bare m-HfO₂(001) surface, O atom (bonded to H and O; donating an H bond to O) of intact adsorbed H2O2, adsorption density 0.95 nm⁻²
functional: r2SCAN ΔSCF on r2SCAN+rVV10 geometries
remark: its lab check passed, but had no case like this; the surface is metastable, as it has a lower form; at best metastable, as a reacted form is lower; a bond of the surface opens; less sure, as electrons probably drifted into a level that the hole pulls down
binding energy E_b of the oxygen 1s level with respect to the vacuum level of the surface without adsorbates (calibrated to one measured line): 539.19 eV
O 1s CLS relative to the substrate component: 3.15 eV
O 1s XPS shift due to final-state effects, measured from the substrate's own peak: 1.07 eV

(101) face of alpha-cristobalite SiO₂ carrying 4.9 hydroxyls per square nanometre as single silanols, O atom (in C10H26MoN3O; bonded to H and Mo; accepting 2 H bonds from O, donating an H bond to O) of the adsorbed product of the step O-Mo(NtBu)2(NMe2)* + H2O → O-Mo(NtBu)(NHtBu)(NMe2)(OH)* (earlier: Mo(NtBu)2(NMe2)2 binds at O-H and loses NMe2 as HNMe2), adsorption density 0.61 nm⁻²
functional: PBEsol ΔSCF on r2SCAN+rVV10 geometries
remark: its lab check passed, but had no case like this; the product may have lower forms
binding energy E_b of the oxygen 1s level with respect to the vacuum level of the surface without adsorbates (calibrated to one measured line): 536.51 eV
O 1s CLS relative to the substrate component: -1.43 eV

hydroxylated α-Al₂O₃(0001) substrate with 5.1 × 10¹⁴ terminal and 5.1 × 10¹⁴ bridging OH groups per cm², surface O atom (bonded to Al, and to Si of the adsorbate; level with the adsorbate-free surface's top heavy atom) beside the adsorbed product of the step O-H* + SiH3(NiPr2) → O-SiH3* + HNiPr2, adsorption density 0.73 nm⁻²
functional: r2SCAN ΔSCF on r2SCAN+rVV10 geometries
remark: its lab check passed, but had no case like this; the product may have lower forms
binding energy E_b of the oxygen 1s level with respect to the vacuum level of the surface without adsorbates (calibrated to one measured line): 536.60 eV
O 1s CLS relative to the substrate component: 0.08 eV
ΔBE_initial(O 1s) vs. substrate peak: -0.44 eV
O 1s XPS shift due to final-state effects, measured from the substrate's own peak: 0.52 eV

clean Ir(111), O atom (in C3NiO3; bonded to C; O-C 1.16 Å; one of 2 alike) of the adsorbed product of the step Ni(CO)4 → Ni(CO)3* + CO*, adsorption density 0.98 nm⁻²
functional: PBEsol ΔSCF on r2SCAN+rVV10 geometries
remark: its lab check passed, but had no case like this; the product may have lower forms
BE(O 1s) relative to the Fermi edge with single-line experimental calibration: 531.37 eV

hydroxylated hexagonal La₂O₃(0001) (10.0 OH/nm²), surface O atom (bonded to 3 La, and to Al of the adsorbate; 0.3 Å below the adsorbate-free surface's top heavy atom; one of 2 alike) beside the adsorbed product of the step O-H* + O-AlMe(OiPr)* → (O)2Al(OiPr)* + CH4 (earlier: AlMe2(OiPr) monomer binds at O-H and loses Me as CH4), adsorption density 0.83 nm⁻²
functional: r2SCAN ΔSCF on r2SCAN+rVV10 geometries
remark: its lab check passed, but had no case like this; one of several forms of this termination; the surface is metastable, as it has a lower form; the product may have lower forms; a little less sure, as it converged slowly
binding energy E_b of the oxygen 1s level with respect to the vacuum level of the surface without adsorbates (calibrated to one measured line): 532.71 eV

MgO(100) (clean surface), surface O atom (bonded to 3 Mg, and to Al of the adsorbate; 0.3 Å above the adsorbate-free surface's top heavy atom) beside the adsorbed product of the step AlMe3 → AlMe2* + Me*, adsorption density 0.71 nm⁻²
functional: HSE06 ΔSCF on r2SCAN+rVV10 geometries
remark: its lab check passed, but had no case like this; the product may have lower forms
binding energy E_b of the oxygen 1s level with respect to the vacuum level of the surface without adsorbates (calibrated to one measured line): 534.13 eV
O 1s CLS relative to the substrate component: 0.44 eV

bare monoclinic ZrO2(-111), surface O atom (bonded to 3 Zr, and to Al of the adsorbate; 0.5 Å below the adsorbate-free surface's top heavy atom) beside intact adsorbed AlMe2(OiPr), coverage 0.75 per nm²
functional: HSE06 ΔSCF on r2SCAN+rVV10 geometries
remark: its lab check passed, but had no case like this
binding energy E_b of the oxygen 1s level with respect to the vacuum level of the surface without adsorbates (calibrated to one measured line): 535.62 eV
O 1s CLS relative to the substrate component: 0.45 eV

clean β-Si₃N₄(0001) surface, O atom (in C5MoO5; bonded to C; one of 3 alike) of reacted Mo(CO)6 (split into C5MoO5 (on N and Si) and CO (on N and Si)), adsorption density 0.67 nm⁻²
functional: r2SCAN ΔSCF on r2SCAN+rVV10 geometries
remark: its lab check passed, but had no case like this; the surface is metastable, as it has a lower form; other products may be lower
binding energy E_b of the oxygen 1s level with respect to the vacuum level of the surface without adsorbates (calibrated to one measured line): 538.29 eV